Calculated properties

## B2 Co1 Fe5 (space group Pmn21), (011) facet
r²SCAN results
surface energy: 2.6 J/m²

## Be1 Ge2 Mg2 Ni1 (space group P-4m2), (001) facet, spin-restricted
r²SCAN results
surface energy: 0.9 J/m²